Simulation summary

At the r2SCAN level, VMnLi2F7 [#74] shows a maximum site-projected spin moment of 4.610 μB.

At the PBE level, Ni2PtFe [#25] shows a net magnetization of 1.20 μB/atom.

According to PBEsol, CuAg2Co [#10] (-0.8% biaxial strain in the (010) plane) has a net magnetization of 0.39 μB/atom.

According to PBE, NiPt2Ru [#123] (-3.6% uniaxial strain along [110]) (remark: doubtful) has an average v_F of 2.710 10⁵ m/s.

According to PBEsol, ordered Cd0.5Zn0.5O [#156] (+2% biaxial strain in the (0001) plane, other dimensions held) has a mean nearest-neighbour distance of 2.042 angstrom, a minimum distance from Cd to its nearest neighbors of 2.179 angstrom and a maximum distance from Cd to its first-shell neighbors of 2.227 angstrom.

According to GW (G₀W₀@PBE), ordered Si0.5Ge0.5 [#156] (+0.8% biaxial strain in the (0001) plane) (remark: doubtful: the step to a band edge, which was taken from another method's bands, may not hold here) has a theoretical E_g (direct) of 0.848 eV.

According to PBE, TiSi [#65] (+1% biaxial strain in the (001) plane) has a volume per atom of 14.8 Å3/atom.

At the PBEsol level, WO2 [#205] shows a bulk modulus of 313 GPa.

At the PBEsol+U level, monoclinic TiO [#12] (-3% biaxial strain in the (001) plane) (remark: doubtful: the average over energy may be far from the value at the Fermi level itself, and can even change the other way) shows a mean density of states in a window of roughly ±0.2 eV centred on E_F of 0.277 states/eV per atom.

At the PBE+D3 level, GaMg2Li [#225] shows a mean density of states in a window of roughly ±0.2 eV centred on E_F of 0.279 states/eV per atom and an average v_F of 6.845 10⁵ m/s.

At the SevenNet-0 (machine-learned potential) level, Mg2TiSiO6 [R3] shows a bulk modulus of 168 GPa.

At the LDA level, NiGeAs [#216] (remark: without LO-TO splitting) shows a maximum zone-center phonon frequency (no LO-TO splitting) of 189 cm-1.

According to PBEsol, a nanosheet of PbSe (+0.5% uniaxial strain in its plane, at right angles to a shortest lattice vector) has a CBM depth below vacuum of 3.32 eV.

According to LDA, Ba2TiSnO6 [P4/mmm] (at 2.5 GPa) has a volume per atom of 12.9 Å3/atom.

According to PBE, HfPtGe2 [Pmn21] has a volume per atom of 18.2 Å3/atom.

According to WC, Sn2BiNaO6 [#123] has a volume per atom of 13.5 Å3/atom.